Cs2CuNbTe4 (Pca2_1); r²SCAN, from the elastic constants; polycrystalline longitudinal sound velocity 2.14 km s⁻¹; S-wave velocity VS of the polycrystalline aggregate 1.16 km s⁻¹; elastic Debye temperature 111 K